{"formula": "(001)Si/SiO2 structure", "case": "O atom (bonded to 2 Si at 1.59 to 1.63 Å with an angle of 143°; 3.9 Å from the defect's centre; 0.2 Å into the Si from the interface) at C on Si's site with added H (charge -1; 3.8 Å into the Si from the interface) in a stack", "xc": "HSE06", "remark": "one small model of the interface", "ground-state intrinsic atomic orbital (IAO) charge on the oxygen atom [e]": -0.93}